Computed values

## a-InGaZnO4 at a low density of 4.75 g/cm³, O atom (neighbours Ga at 1.81 Å (which has 4 O), In at 2.12 Å (6 O), In at 2.15 Å (6 O); 1.58 Å from the defect) at an O vacancy (charge +2; the missing O was bonded to 3 In and 1 Ga; nearest metals In at 2.0 Å, Ga at 2.2 Å, In at 2.4 Å, In at 2.8 Å and Zn at 3.5 Å)
HSE06 ΔSCF on r²SCAN geometries results
remark: not checked against measurements; a learned potential made the glass; without the cell's charged background, about 0.2 eV higher per unit of positive charge
core-level O 1s binding-energy shift (relative to its element's mean in the defect-free film): -0.28 eV